Calculated properties

PBEsol ΔSCF on r2SCAN geometries run on Si, B–Bi defect pair (B_Si–Bi_Si), charge 0, atom: Bi with 1 B at 2.40 Å and 3 Si at 2.64 Å, part of the defect (remark: such values missed their lab check, which had only other elements; one k-point can split like atoms by about 0.3 eV; the frozen core may make Bi's shifts too large) finished: Bi 4f XPS chemical shift vs. Bi on the Si site (q = +1) = -0.36 eV